cubic GaAs, Rh_i, charge -1, atom: Ga with 4 As at 2.45 to 2.56 Å and 1 Rh at 2.47 Å, 2.5 Å from the defect
functional: DFT (r2SCAN)
net Bader charge on Ga in the ground state: 0.66 e
Bader charge difference Δq of Ga (defective minus pristine crystal): -0.01 e

bare β-Ga2O3(010), surface Ga atom (bonded to 3 O, and to N of the adsorbate; level with the adsorbate-free surface's top heavy atom) beside intact adsorbed SiMe3(NMe2), coverage 0.73 per nm²
functional: r2SCAN on r2SCAN+rVV10 geometries
remark: the surface is metastable, as it has a lower form
Ga Bader charge (ground state): 1.83 e
Bader charge on Ga in the core-hole state, including the charge of the hole: 2.19 e